Simulation summary

At the PET-OMat-S (machine-learned potential) level, cubic Al4Ni3CoMn4Si4 in P-43m shows an enthalpy of mixing ΔH_mix from the F-43m end members MnCoAlSi and MnNiAlSi of -8.103 meV atom⁻¹.